| formula | space group | theory | result |
|---|---|---|---|
| P8SiSn3Zn4 | No. 5 | HSE06 | mean Sn–neighbor distance (4 nearest neighbors) 2.499 Å; mean Si–neighbor distance (4 nearest neighbors) 2.284 Å |
| Cu4S6SnZr | No. 8 | r2SCAN | mean Sn–neighbor distance (4 nearest neighbors) 2.440 Å; mean Zr–neighbor distance (4 nearest neighbors) 2.444 Å |
| GePt2Se2Sn | No. 4 | HSE06 | mean Sn–neighbor distance (4 nearest neighbors) 2.601 Å; mean Ge–neighbor distance (4 nearest neighbors) 2.509 Å |